adsorbate-free Co(0001), surface Co atom (bonded to 9 Co, and to F of the adsorbate; level with the adsorbate-free surface's top heavy atom; one of 6 alike) beside reacted NF3 (split into N (on Co) and 3 × F (on Co)), adsorbate coverage of 1.19 per nm²
functional: PBEsol ΔSCF on r2SCAN+rVV10 geometries
remark: its lab check passed, but had no case like this; other products may be lower; about the mean of a spin-split line
Co 2p3/2 chemical shift referenced to the substrate's own Co 2p3/2 line: -0.17 eV

adsorbate-free (111) surface of CoSi<sub>2</sub> with Si/Co/Si as its top three atomic layers, surface Co atom (bonded to 7 Si, and to Si of the adsorbate; 0.4 Å below the adsorbate-free surface's top heavy atom) beside reacted SiMe2Cl2 (split into C2H6ClSi (on Co) and Cl (on Co and Si)), adsorbate coverage of 0.91 per nm²
functional: r2SCAN ΔSCF on r2SCAN+rVV10 geometries
remark: its lab check passed, but had no case like this; other products may be lower
Co 2p3/2 chemical shift referenced to the substrate's own Co 2p3/2 line: 0.04 eV
Co 2p3/2 BE shift from the substrate line (initial-state part only): 0.18 eV
Co 2p3/2 final-state shift vs. the substrate line: -0.14 eV